Simulation summary

Within GGA-PBEsol, a neutral Sb vacancy in Na2Mn2AsSb in P4mm (24-atom cell, from the pure elements) is found to have an E_f of 2.81 eV.
Within MACE-MPA-0 (machine-learned potential), a neutral vacancy on the Mg sublattice (3-fold site) in Li₂Mg₂BiAs in Pmm2, #25 (36-atom cell, from the pure elements) is found to have an E_f of 1.13 eV.
Within GGA-PBEsol, a neutral vacancy on the In sublattice in chalcopyrite AgInSe₂ (32-atom cell, from the pure elements) is found to have an E_f of 3.29 eV.
Within MACE-MPA-0 (machine-learned potential), neutral antisite As on the Al sublattice (site 4 of 6) in Al₆PAs₂Sb₃ in Pm, #6 (48-atom cell, from the pure elements) is found to have an E_f of 1.40 eV.
A neutral vacancy on the Cu sublattice in cubic Cu₃N (32-atom cell, N-rich) was studied in r2SCAN+rVV10 (remark: doubtful: it includes the strain energy of another functional's geometry), where its E_f equals 0.87 eV.
A neutral Si vacancy in beta-Si3N4 in P63/m (42-atom cell, Si-rich) was studied in GGA-PBE (remark: doubtful: it includes the strain energy of another functional's geometry), where its E_f equals 11.41 eV.
A neutral vacancy on the Ru sublattice in RuNiAl₂ in P4/mmm, #123 (32-atom cell, from the pure elements) was studied in GGA-PBE, where its E_f equals 2.00 eV.
Within LAK, a neutral Ir-on-Si antisite in IrSi in P213 (32-atom cell, Ir-rich) (remark: doubtful: it includes the strain energy of another functional's geometry) is found to have an E_f of 1.76 eV.
Within r2SCAN+D3(BJ)-ATM, a neutral vacancy on the S sublattice in wurtzite ZnS (36-atom cell, S-rich) is found to have an E_f of 4.27 eV.
Within MACE-MPA-0 (machine-learned potential), neutral interstitial H in Ba₃P₄ in Cc, #9 (28-atom cell, P-rich) is found to have an E_f of 0.25 eV.
Within r2SCAN meta-GGA, a neutral Kr interstitial in rhombohedral FeF3 in R-3c (32-atom cell, F-rich) (remark: not the ground state; doubtful) is found to have an E_f of 4.12 eV.
Neutral antisite Cr on the Nb sublattice (site 2 of 2) in CrNb₃S₆ in P6₃22, #182 (40-atom cell, from the pure elements) was studied in AM05 (remark: doubtful: it includes the strain energy of another functional's geometry), where its E_f equals 2.11 eV.